1. aqueous silicon nitride etch step in which water breaks the Si-N bond of the model cluster Si(NH2)3-NHSiH3 with the help of F⁻, with 3 extra explicit water molecules and 1 M etchant, via an associative route: LC-ωPBE-D3(BJ)/SMD//B3LYP-D4 (remark: this method missed its lab check) relative Gibbs energy of the post-reaction complex (25 °C, separated reactants as zero) -12.5 kJ/mol